Calculated properties

r2SCAN+rVV10 run on bare RuAl(110), surface Al atom (bonded to 6 Ru and 3 Al, and to O of the adsorbate; 0.1 Å above the adsorbate-free surface's top heavy atom) beside reacted Si(OEt)4 (split into C6H15O3Si (on Al and Ru) and C2H5O (on Al and Ru)), coverage 1.00 per nm² (remark: other products may be lower) finished: minimum bond distance r_min(Al–Ru) = 2.52 Å, length of the longest aluminum–ruthenium bond = 2.74 Å, shortest Al–Al bond length = 2.92 Å, longest Al-Al bond distance = 3.02 Å, substrate–adsorbate bond distance d(Al–O) = 1.83 Å